Ga2O3 (amorphous), Ga atom (neighbours O at 1.86, 1.96, 1.98 and 2.14 Å; H at 1.62 Å; nearest metal Ga at 3.07 Å; 1.62 Å from the defect) at interstitial H (charge -1; as H on metal; nearest metals Ga at 1.6 Å, Ga at 1.9 Å, Ga at 2.9 Å, Ga at 3.0 Å and Ga at 3.4 Å)
functional: LAK on r2SCAN geometries
remark: such values missed their lab check; a learned potential made the glass; usually not the lowest form at this charge; includes a lasting rearrangement of the glass
quadrupole coupling C_Q of ⁷¹Ga: -31.5 MHz
field-gradient asymmetry η: 0.78

amorphous In-Ga-Zn oxide (In:Ga:Zn = 1:4:1), Ga atom (neighbours O at 1.81, 1.82, 1.86 and 1.89 Å; nearest metal Zn at 2.92 Å; 2.44 Å from the defect) at interstitial H (charge +1; as a hydroxyl; nearest metals Ga at 2.4 Å, In at 2.7 Å, Ga at 3.0 Å, Zn at 3.1 Å and Ga at 3.4 Å)
functional: HSE06 on r2SCAN geometries
remark: such values missed their lab check; a learned potential made the glass
quadrupole coupling C_Q of ⁷¹Ga: 15.4 MHz
field-gradient asymmetry η: 0.83

amorphous In-Ga oxide (In:Ga = 1:5), Ga atom (bonded to 5 O; to 6 O without the defect; 2.17 Å from the defect) at an O vacancy (charge +2; the missing O was bonded to 3 Ga; nearest metals Ga at 1.7 Å, Ga at 2.1 Å, Ga at 2.2 Å, Ga at 2.5 Å and Ga at 3.3 Å)
functional: LAK on r2SCAN geometries
remark: such values missed their lab check; a learned potential made the glass
quadrupole coupling C_Q of ⁷¹Ga: 23.9 MHz

a-Ga-Zn-O (cation ratio Ga:Zn = 5:1), Ga atom (bonded to 4 O; 3.18 Å from the defect) at interstitial H (charge +1; as a hydroxyl; nearest metals Ga at 2.3 Å, Ga at 2.8 Å, Ga at 2.9 Å, Zn at 2.9 Å and Ga at 3.1 Å)
functional: DFT (r2SCAN)
remark: such values missed their lab check; a learned potential made the glass
quadrupole coupling C_Q of ⁷¹Ga: -20.2 MHz
field-gradient asymmetry η: 0.37

a-Ga-Zn-O (cation ratio Ga:Zn = 2:1), Ga atom (bonded to 4 O; 3.97 Å from the defect) at an O vacancy (charge 0; the missing O was bonded to 2 Ga and 1 Zn; nearest metals Ga at 1.2 Å, Ga at 1.5 Å, Zn at 2.7 Å, Ga at 3.5 Å and Zn at 3.6 Å)
functional: LAK on r2SCAN geometries
remark: such values missed their lab check; a learned potential made the glass; includes a lasting rearrangement of the glass
quadrupole coupling C_Q of ⁷¹Ga: -17.9 MHz

a-In-Ga-O (cation ratio In:Ga = 1:2), Ga atom (bonded to 4 O; 3.69 Å from the defect) at an O vacancy holding one H (charge +1; as H on metal; the missing O was bonded to 1 In and 2 Ga; nearest metals Ga at 1.9 Å, In at 2.2 Å, Ga at 2.3 Å, Ga at 3.1 Å and Ga at 3.7 Å)
functional: HSE06 on r2SCAN geometries
remark: such values missed their lab check; a learned potential made the glass
quadrupole coupling C_Q of ⁷¹Ga: 18.4 MHz